Calculated properties

DFT (r2SCAN) gives P solute at the Σ9(221)[1-10] STGB in fcc Ir (solute at the Ir site with the most free volume, 1 atom per 0.89 nm²) (remark: this method missed its lab check) a segregation energy from a substitutional site in bulk Ir (negative if bound) of -1.38 eV.